Computed values

formula & space group & system & theory & maximum change in position of a host atom [Å] \\
\hline
LiGaSSe & P3m1 & neutral interstitial gallium, supercell of 36 atoms & PBE & 2.152 \\
Zr3CN2 & P-1 & neutral N interstitial, 24-atom cell & PBE & 0.201 \\
Al$_{2}$PAs & P-4m2 & neutral interstitial lithium, supercell of 64 atoms & PBEsol & 0.155 \\
PtPdSi & I-4m2 & neutral interstitial oxygen, biaxially strained by +3% in the (001) plane, cell of 24 atoms & PBEsol & 0.244 \\
Ga$_{4}$TeSe$_{2}$S & P3m1 & neutral interstitial sulfur, supercell of 32 atoms & r²SCAN+D3(BJ) & 1.349 \\
SnSiGe$_{2}$ & Pm & neutral interstitial lithium, supercell of 24 atoms & PBEsol & 0.081 \\
BaSrBiCl & P4/mmm & neutral H interstitial, 32-atom cell & PBEsol & 0.407 \\
t-Te & - & neutral interstitial hydrogen, supercell of 27 atoms & LDA & 0.372 \\